tetragonal KLi2AsSe4 (space group I-42m), K vacancy defect (VK) by r2SCAN+rVV10 with HSE06 band edges (remark: further charges may be stable) => spectral width of the emission at T = 300 K (e⁻ capture, initial q = 0) 0.42 eV
CaBi6V4O20 (space group P-1), N on O's site, site 2i at 0.06 0.81 0.42 by r2SCAN with HSE06 band edges => spectral width of the emission at T = 300 K (e⁻ capture, initial q = 0) 0.66 eV
tetragonal Sr4CaO5 (space group I4/m), Li atom occupying a Ca lattice site (LiCa) by r2SCAN with HSE06 band edges (remark: further charges may be stable) => spectral width of the emission at T = 300 K (e⁻ capture, initial q = 0) 0.55 eV
YAG (Y3Al5O12) (space group Ia-3d), O vacancy defect (VO) by HSE06 hybrid DFT (remark: further charges may be stable) => emission linewidth at 300 K for hole capture by the +1 charge state 0.83 eV
normal spinel Mg2TiO4, O vacancy defect (VO) by r2SCAN with HSE06 band edges => spectral width of the emission at T = 300 K (e⁻ capture, initial q = +2) 0.59 eV
orthorhombic MgSn2O5 (space group Cmcm), Ce atom occupying a Mg lattice site (CeMg) by r2SCAN with HSE06 band edges (remark: further charges may be stable) => emission linewidth at 300 K for hole capture by the +1 charge state 0.57 eV
Sr5Ti2N6 (space group C2/c), La on Sr's site, site 8f at 0.16 0.38 0.72 by r2SCAN with HSE06 band edges (remark: further charges may be stable) => emission linewidth at 300 K for hole capture by the 0 charge state 0.43 eV
LaSeF (space group P63/mmc), Se vacancy by r2SCAN with HSE06 band edges (remark: further charges may be stable) => emission linewidth at 300 K for hole capture by the +1 charge state 0.49 eV
zinc-blende ZnS, Zn antisite on the S site (ZnS) by HSE06 hybrid DFT => emission linewidth at 300 K for hole capture by the +1 charge state 0.44 eV
monoclinic BaMo3O10 (space group P2_1/c), Mn atom occupying a Mo lattice site (MnMo), Wyckoff 4e, x = 0.35, y = 0.63, z = 0.41 by r2SCAN with HSE06 band edges (remark: further charges may be stable) => spectral width of the emission at T = 300 K (e⁻ capture, initial q = +1) 0.63 eV
orthorhombic GeAsSe (space group Pnna), Sb atom occupying a Se lattice site (SbSe) by r2SCAN+rVV10 with HSE06 band edges => emission linewidth at 300 K for hole capture by the -1 charge state 0.20 eV
monoclinic LuBiO3 (space group C2/c), Bi antisite on the Lu site (BiLu), 4c (0.25, 0.25, 0) by r2SCAN with HSE06 band edges (remark: further charges may be stable) => spectral width of the emission at T = 300 K (e⁻ capture, initial q = +2) 0.71 eV
fluorite CaF2, Na atom occupying a Ca lattice site (NaCa) by r2SCAN with HSE06 band edges (remark: further charges may be stable) => spectral width of the emission at T = 300 K (e⁻ capture, initial q = 0) 1.05 eV
triclinic Zr2ON2 (space group P1), N vacancy defect (VN), Wyckoff site 1a, x = 0.49, y = 0.8, z = 0.52 by r2SCAN with HSE06 band edges (remark: further charges may be stable) => emission linewidth at 300 K for hole capture by the +2 charge state 0.50 eV
wolframite-type ScTaO4 (space group P2/c), Mg atom occupying a Sc lattice site (MgSc) by r2SCAN with HSE06 band edges (remark: further charges may be stable) => spectral width of the emission at T = 300 K (e⁻ capture, initial q = 0) 0.72 eV
Ca2Zr3O8 (space group C2/m), N on O's site, site 4i at 0.1 0 0.41 by r2SCAN with HSE06 band edges => spectral width of the emission at T = 300 K (e⁻ capture, initial q = 0) 0.73 eV
triclinic Ba(PF6)F (space group P-1), H in an interstitial position (H_i) by r2SCAN with HSE06 band edges => emission linewidth at 300 K for hole capture by the -1 charge state 1.03 eV
orthorhombic GeAsS (space group Pnna), S vacancy defect (VS) by r2SCAN+rVV10 with HSE06 band edges (remark: further charges may be stable) => emission linewidth at 300 K for hole capture by the -1 charge state 0.26 eV
3R-YCuO2, Dy atom occupying an Y lattice site (DyY) by r2SCAN with HSE06 band edges => emission linewidth at 300 K for hole capture by the -2 charge state 0.54 eV
monoclinic Rb2TbScTe4 (space group P2/m), Fe atom occupying a Sc lattice site (FeSc) by r2SCAN+rVV10 with HSE06 band edges => spectral width of the emission at T = 300 K (e⁻ capture, initial q = 0) 0.26 eV
hexagonal ZnTe (space group P6_3mc), O atom occupying a Te lattice site (OTe), Wyckoff position 2b at (1/3, 2/3, 0.84) by r2SCAN+rVV10 with HSE06 band edges => emission linewidth at 300 K for hole capture by the -1 charge state 0.19 eV
trigonal AlGeO3 (space group P-31m), F atom occupying an O lattice site (FO) by r2SCAN with HSE06 band edges (remark: further charges may be stable) => emission linewidth at 300 K for hole capture by the -1 charge state 0.67 eV
hexagonal La3ZnAlS7 (space group P6_3), Mg atom occupying an Al lattice site (MgAl) by r2SCAN with HSE06 band edges => spectral width of the emission at T = 300 K (e⁻ capture, initial q = 0) 0.41 eV
Ba2CaTe3 (space group P-3m1), N on Te's site, site 2d at 1/3 2/3 0.86 by r2SCAN+rVV10 with HSE06 band edges => spectral width of the emission at T = 300 K (e⁻ capture, initial q = 0) 0.43 eV